First-principles data

We ran hybrid DFT (HSE06) on the Al_La-H_i complex in hexagonal La2O3 in P-3m1 (charge 0, spin 1/2, about C1 symmetry, nucleus: La with 7 O at 2.33 to 2.80 Å and 1 H at 2.69 Å, with the most spin) (remark: this charge is never the stable one; the cell is far too small for this state; the isotropic part lacks core polarization) and found that its principal ¹³⁹La hyperfine value (smallest in size) is 42.1 MHz, its principal ¹³⁹La hyperfine value (middle in size) is 43.0 MHz and its principal ¹³⁹La hyperfine value (largest in size) is 74.1 MHz.